DFT-PBEsol run on Ti2NbMn3 (P4/mmm), neutral Ti vacancy, 24-atom cell, from the pure elements finished: formation energy = 4.73 eV
DFT-PBEsol run on CaRhGa3 (I4mm), Si substituting for Ga (8-fold site), 1 in 15 finished: density of states within about 0.4 eV of the Fermi level = 0.471 states/eV per atom